{"formula": "one Nb adatom at the A step of Al(111), the step with a square microfacet", "xc": "transition-state theory on r²SCAN+rVV10", "remark": "this method missed its lab check on barriers; the adatom is metastable, as it's lower once it enters or rearranges the surface; functionals disagree on its spin", "rate per path of hopping along the step's foot (25 °C) [s⁻¹]": 49000, "rate per path of hopping along the step's foot (100 °C) [s⁻¹]": 1.8e+06, "rate per path of hopping along the step's foot (250 °C) [s⁻¹]": 1.1e+08, "rate per path of hopping along the step's foot (400 °C) [s⁻¹]": 1.1e+09}
{"formula": "WC", "sg": "P6̄m2, hexagonal", "case": "Fe substituting for C", "xc": "optB86b-vdW on r²SCAN geometries", "remark": "not checked against measurements", "solution energy (against bulk Fe and diamond) [eV]": 6.30}
{"formula": "beta-Si₃N₄", "case": "Hf-O pair (Hf_Si–Oᵢ), charge -2, atom: O with 1 Si at 1.63 Å and 1 Hf at 2.05 Å, part of the defect", "xc": "r2SCAN", "Bader charge of O (ground state) [e]": -1.51}
{"formula": "bare β-Ga2O3(010)", "case": "ordered monolayer of the carboxylic acid C19H38O2 (R-COOH → RCOO* + H*, R = octadecyl, H* on a surface anion)", "xc": "BEEF-vdW on rev-vdW-DF2 geometries", "remark": "not checked against measurements; the uncoated surface has a lower, rebuilt form; a small difference, which magnifies errors", "reaction energy per added molecule (on going from 1.46 to 2.91 per nm², negative if favourable) [eV]": -2.9, "reaction energy per added molecule (on going from 2.91 to 4.37 per nm², negative if favourable) [eV]": -3.1}
{"formula": "silicon-doped γ-InSe, R3m, with Si substituting for 3.12% of the In atoms (5.3×10²⁰ /cm³)", "case": "bulk layered crystal, periodic array of neutral dopants, site beside 3 Se and 1 In (in its layer's upper half, along z), at the undoped r2SCAN+rVV10 lattice, site symmetry 3m", "xc": "r²SCAN+rVV10", "remark": "not checked against measurements; another form is close in energy, and other methods may prefer it; rough, as the carriers share unlike valleys", "mean linear lattice strain if the cell were freed [%]": -0.143, "lattice strain along c if the cell were freed [%]": -0.313, "lattice strain perpendicular to c if the cell were freed [%]": -0.059, "linear lattice strain per dopant density [Å³]": -2.70, "calculated change in the band gap from the dopants' lattice strain alone [eV]": -0.008}
{"formula": "Si₂CN₄", "sg": "Aea2, orthorhombic", "case": "interstitial Ru atom, in the growth that favours it most, with chemical potentials relative to the elements of 0 eV for Ru", "xc": "r²SCAN with HSE06 band edges", "remark": "a lower state may be missing; an unsure finite-size correction; not checked against measurements", "formation energy with Fermi level at valence band top (charge +3) [eV]": -0.52, "formation energy with Fermi level at valence band top (charge +2) [eV]": -0.31, "formation energy with Fermi level at valence band top (charge -3) [eV]": 16.13, "formation energy with Fermi level at valence band top (charge -4) [eV]": 21.53}
{"formula": "diffusion of the pair of substitutional Sn and a vacancy on Si sites in bulk fluorite NiSi2", "xc": "r2SCAN", "remark": "not checked against measurements", "migration barrier [eV]": 1.49}
{"formula": "amorphous In-Ga-O with In:Ga = 1:5", "case": "Ga atom (bonded to 4 O; 3.15 Å from the defect) at interstitial H (charge +1; as a hydroxyl; nearest metals Ga at 2.4 Å, Ga at 2.5 Å, Ga at 2.6 Å, In at 2.8 Å and Ga at 2.8 Å)", "xc": "r2SCAN", "remark": "not checked against measurements; a learned potential made the glass; without the cell's charged background, about 0.2 eV higher per unit of positive charge; with the core hole its sign may differ", "initial-state Ga 1s binding-energy shift (relative to its element's mean in the defect-free film) [eV]": -0.17, "initial-state Ga 1s binding-energy shift (relative to the same atom without the defect) [eV]": 0.10}